When ZrNa<sub>2</sub>S<sub>3</sub> in C2/m is calculated with r2SCANh, the width of the stable potential window against sodium is 1.81 V.
When SnGeSi2 in P-1 (no spin) is calculated with r2SCAN, the mass density is 4.20 g/cm3, the cohesive energy E<sub>c</sub> is 4.07 eV per atom and the DOS at E<sub>F</sub> is 0.093 per eV per atom.
We ran r2SCAN+U+rVV10 on MoTa<sub>2</sub>O<sub>7</sub> in P1 and found that its net spin moment is 0.00 μB per atom.
When the (131) surface of Ti2Mn2FeAl in Cmcm is calculated with r2SCAN, the surface energy is 2.09 J/m^2.
We ran r2SCAN+rVV10 on WSi<sub>2</sub>O<sub>7</sub> in C2 and found that its E<sub>f</sub> is -2.75 eV per atom.
When TiNiC<sub>12</sub>F<sub>6</sub> in P-3 is calculated with r2SCAN+rVV10, the cell volume per atom is 10.0 A^3/atom.
We ran r2SCAN+U on NiMnPtO5 in Cc (remark: the magnetic order is undecided) and found that its largest local moment is 2.57 μB, its magnetisation μ<sub>0M</sub> is 0.00 T and its energy by which FM order is favored over the best competing order is -3.9 meV per magnetic atom.
We ran r2SCAN on GaFe<sub>6</sub>Ge in P4/mmm and found that its cell volume per atom is 12.1 A^3/atom.